1. FeMg3Y4 [P4/mmm]: r2SCAN imaginary part of the interband dielectric function at 3 eV 10, imaginary part of the interband dielectric function at 5 eV 5.4
2. Ba2Pt [Fm-3m]: r2SCAN imaginary part of the interband dielectric function at 3 eV 4.5, imaginary part of the interband dielectric function at 5 eV 4.6
3. Y6NiAl2 [P-62m]: r2SCAN imaginary part of the interband dielectric function at 0.5 eV 39, imaginary part of the interband dielectric function at 0.75 eV 33, imaginary part of the interband dielectric function at 1 eV 28, imaginary part of the interband dielectric function at 1.25 eV 26, imaginary part of the interband dielectric function at 1.5 eV 17, imaginary part of the interband dielectric function at 2 eV 14
4. La2Pt6Sb [C2/m]: r2SCAN imaginary part of the interband dielectric function at 3 eV 13, imaginary part of the interband dielectric function at 5 eV 9.1
5. PtSb [P21/m]: r2SCAN imaginary part of the interband dielectric function at 3 eV 15, imaginary part of the interband dielectric function at 5 eV 9.3
6. TiNb2Mo [P4/mmm]: r2SCAN imaginary part of the interband dielectric function at 0.5 eV 135, imaginary part of the interband dielectric function at 0.75 eV 57, imaginary part of the interband dielectric function at 1 eV 30, imaginary part of the interband dielectric function at 1.25 eV 24, imaginary part of the interband dielectric function at 1.5 eV 27, imaginary part of the interband dielectric function at 2 eV 24
7. AuInSrZn2 [Imm2]: r2SCAN imaginary part of the interband dielectric function at 0.5 eV 58, imaginary part of the interband dielectric function at 0.75 eV 25, imaginary part of the interband dielectric function at 1 eV 28, imaginary part of the interband dielectric function at 1.25 eV 27, imaginary part of the interband dielectric function at 1.5 eV 23, imaginary part of the interband dielectric function at 2 eV 14
8. Ti8IrSi2 [C2/m]: r2SCAN imaginary part of the interband dielectric function at 0.5 eV 81, imaginary part of the interband dielectric function at 0.75 eV 55, imaginary part of the interband dielectric function at 1 eV 40, imaginary part of the interband dielectric function at 1.25 eV 34, imaginary part of the interband dielectric function at 1.5 eV 28, imaginary part of the interband dielectric function at 2 eV 22